According to r2SCAN0, Sc$_{5}$In$_{3}$N$_{8}$ (space group No. 166) has a calculated smallest valence-to-conduction band gap at the same k-point of 4.020 eV.
At the DFT (PBEsol) level, CsKLi$_{2}$Se$_{2}$ (space group No. 99) shows a calculated smallest valence-to-conduction band gap at the same k-point of 2.371 eV.